Task: estimate the r2SCAN meta-GGA result for the (100) facet of Hf3NiGe2 in Pnma, no. 62 (10.6 Å slab).
Answer: vacuum work function 4.26 eV